Crystal	Symmetry	Theory	Remark	Result	experiment
orthorhombic Bi2MgSr2	Cmc2_1, orthorhombic	r2SCAN and r2SCAN+rVV10	-	frequency of the highest polar LO mode 248 cm^-1	-
A15 GeMo3	Pm-3n, cubic	r2SCAN meta-GGA	-	unscreened plasma energy ħω_pl 5.8 eV; vF,rms 0.64 ×10⁶ m/s; N_↑(EF) + N_↓(EF) 0.48 per eV per atom; EPC constant λ 0.47; electron–phonon transport coupling constant λtr 0.45; phonon energy at which the cumulative transport electron-phonon coupling reaches half its total 22 meV	electron–phonon coupling constant = 0.46 (A15, by McMillan's formula, disordered sample, residual resistivity about 45 uohm cm, mu*=0.1)
D023 InPd3	-	r2SCAN meta-GGA	without LO-TO splitting	highest phonon wavenumber at q = 0 (without LO–TO splitting) 200 cm^-1	-
orthorhombic InNi2Y2	Cmmm, orthorhombic	r2SCAN meta-GGA	without LO-TO splitting	highest phonon wavenumber at q = 0 (without LO–TO splitting) 217 cm^-1	-